First-principles data

compound	case	method	remark	⁶⁷Zn C_Q [MHz]
non-crystalline InGaZnO₄	Zn atom (bonded to 5 O; 3.03 Å from the defect) at an O vacancy holding one H (charge -1; as H on metal; the missing O was bonded to 3 In and 1 Zn; nearest metals Zn at 1.6 Å, In at 1.9 Å, In at 2.4 Å, In at 2.4 Å and Ga at 3.5 Å)	LAK on r2SCAN geometries	such values missed their lab check; a learned potential made the glass; metals trap two of the electrons, and in HSE06 such forms are almost never as stable as charge +1	15.7